Computed values

tetragonal Zr2NiRh5B2 (I4/mmm) by DFT (r2SCAN) -> atomic volume 13.6 Å^3/atom
KAu3S2 (P-3m1) by an optimally tuned hybrid (PBE-based) -> tuned SR EXX fraction 32.1 %, spread of the WF selected for tuning 1.40 Å²
orthorhombic YPtSi2 (Immm) by DFT-PBE -> calculated energy gap 0.00 eV
C15 LuRh2 by DFT (r2SCAN) -> ρ 12.41 g/cm³, energy relative to the most stable decomposition products -63 meV/atom, crystal binding energy relative to isolated atoms 5.86 eV/atom, D(EF) 0.51 per eV per atom